Computed values

1. Ru in No. 194, F interstitial at the (0001) I1 stacking fault: RPBE on r2SCAN geometries (remark: not checked against measurements) segregation energy for the most stable site in the planar fault, with negative values meaning binding -1.282 eV